TiZrSe4 [P-6m2] by PBE+D3(BJ) (remark: doubtful) → D(E) averaged from about 0.2 eV below to about 0.2 eV above E_F 0.313 states/eV per atom
Ge₂CO₆ [C2], (001) plane strained biaxially by +1.6% by SevenNet-l3i5+D3(BJ) (machine-learned potential) → strain energy E_s 1.969 meV/atom, mean in-plane stress σ_∥ (positive = tensile) 1.716 GPa
RuFeAl2 [P4/mmm], at 4 GPa by PBE → lattice parameter a 2.934 Å, c lattice constant 5.846 Å, ρ 6.956 g/cm3, ⟨d_NN⟩ 2.525 Å, shortest Fe–neighbor distance in the first coordination shell 2.511 Å, maximum first-shell Fe–neighbour separation r_max 2.511 Å
beta-trisilicon tetranitride, (0001) plane strained biaxially by -0.75% by GFN1-xTB (tight binding) → effective mass of electrons 1.31 m_e [observed: Si3N4 (amorphous): electron mass = 0.5 m_e (film, approximate value)]